First-principles data

Within r2SCAN, MgIn2O4 (P4122) is found to have an isochoric specific heat at 298 K of 0.427 J/(g K).
Sr2AuSb (Fm-3m) was studied in r²SCAN+rVV10, where its isochoric specific heat at 298 K equals 0.199 J/(g K).